Calculated properties

Ba3Ge2Mg [Ibam] by DFT-LDA (remark: doubtful: it includes the strain energy of another functional's geometry) => energy of formation -0.6 eV/atom